Simulation summary

## La$_3$Au$_2$ (space group P4/mbm)
r2SCAN meta-GGA results
Re ε$_r$ at 633 nm wavelength: -12
absorptive part ε$_2$ of the complex permittivity for 633 nm light: 15

## Nd$_3$NiGaS$_7$ (space group P6$_3$)
r2SCAN meta-GGA results
3p-projected electron count per S site in the occupied bands: 4.7
mean energy of the filled sulfur 3p states measured from the valence band edge: -2.28 eV